DFT results

[hybrid DFT (HSE06)] tetragonal LiPdH [P4/mmm]: density of states within about 0.4 eV of the Fermi energy = 0.115 states/eV per atom
[WC] Te [P212121], (010) surface, 4.2 Å film (remark: doubtful: it includes the strain energy of another functional's geometry): γ_surf = 0.1 J m-2
[hybrid DFT (HSE06)] monoclinic Nb₆C₅, Na-on-Nb substitution (site 1 of 2), site fraction 1/18: substitution energy = 4.1 eV
[DFT (LDA)] triclinic Cu₂C₃S₃ [P1̄], Ga-on-C substitution (site 1 of 3), site fraction 1/12 (remark: doubtful: it includes the strain energy of another functional's geometry): substitution energy = 1.1 eV
[hybrid DFT (HSE06)] NaSrAs [F-43m], (110) surface, 15.1 Å film: calculated band gap = 1.4 eV
[hybrid DFT (HSE06)] TaRu, (010) thin film, thickness of about 10 Å, with substitution of the outermost Ru by Co: density of states within about 0.2 eV of the Fermi energy = 0.417 states/eV per atom, DOS spin polarization near E_F = -7.60 %, maximum local spin moment = 1.646 Bohr magnetons
[DFT (PBEsol)] Sn3Si2 [Cm], Ge substituting for Si (next to 1 Si and 3 Sn), 1 in 12: density of states within about 0.4 eV of the Fermi energy = 0.101 states/eV per atom
[optB88-vdW] Co3Ni2Cu2 [R3m]: density of states within about 0.4 eV of the Fermi energy = 1.017 states/eV per atom, DOS spin polarization near E_F = -59.01 %, maximum local spin moment = 1.586 Bohr magnetons